Calculated properties

LDA gives Mg substituting for Sn in pyrite-type SnO2 (space group Pa-3) (1 in 16) (remark: doubtful: it includes the strain energy of another functional's geometry) an energy of substitution of 1.65 eV.
r2SCAN predicts that HfS (110) (space group I4$_{1}$md) (thickness t = 3.6 Å) has a computed E$_{gap}$ of 0.00 eV.
N12-SX predicts that Cd$_{3}$ZnS$_{2}$Te$_{2}$ (11$\bar{2}$0) (space group P3m1) (thickness t = 10.7 Å) has a computed E$_{g}$ (direct) of 2.190 eV.
PBEsol gives the (10-11) surface of Au6Cu7 (space group R-3m) (4.2 Å film) a work function Φ of 4.97 eV.
r2SCAN predicts that the $\mathrm{Pb_{Ba}}$ defect in BaSc$_{2}$ZrO$_{6}$ (space group Pmn2$_{1}$) (1-in-4 replacement) has an a-axis lattice constant of 7.950 angstrom, a lattice parameter b of 5.807 angstrom, a cell length c of 5.562 angstrom, a ⟨d$_{NN}$⟩ (dopant site, 8-fold coordination) of 2.732 angstrom and a change in average atomic volume of -0.737 %.
LAK gives a two-dimensional crystal of La$_{2}$SnI$_{2}$ (space group P$\bar{3}$m1) (3-layer-thick film) an IP of 4.55 eV.
r2SCAN predicts that the (010) surface of Sn6S2SeTe3 (space group C2/m) (19.3 Å film) has a ⟨d$_{NN}$⟩ of 2.850 angstrom, a separation of the film's two opposite outermost atomic planes of 17.73 angstrom and a smallest interatomic separation of 2.692 angstrom.
r²SCAN+rVV10 gives P substituting for B in Co2B (space group I4/mcm) (12.5% P) an electronic density of states near the Fermi level (within about 0.4 eV) of 0.699 states/eV per atom, a DOS spin polarization near E$_{F}$ of -64.70 %, a total magnetization of the cell of 20.56 μB and a highest spin moment of any atom of 1.469 μB.
r²SCAN+rVV10 predicts that the neutral $\mathrm{Sb_{Co}}$ defect in RhCo$_{3}$Sb$_{12}$ (space group R$\bar{3}$) (pure-element reservoirs, 32-atom supercell) (remark: doubtful: it includes the strain energy of another functional's geometry) has a defect formation enthalpy ΔH$_{f}$ of 3.76 eV.
r2SCAN gives NaAgInGaTe$_{4}$ (space group I$\bar{4}$) a m$_{e}$* of 0.11 m_e.
PBEsol gives a slab model of the (010) surface of BaSr$_{2}$FeO$_{5}$ (approximately 12 Å thick, indexed in the ordered unit cell, with Se on the outermost O sites) a computed E$_{gap}$ of 0.00 eV.
HSE06 predicts that the $\mathrm{Ba_{Lu}}$ defect in Lu$_{2}$Si$_{2}$O$_{7}$ (space group C2/m) (1-in-6 replacement) (remark: doubtful: it includes the strain energy of another functional's geometry) has an energy of substitution of 5.48 eV.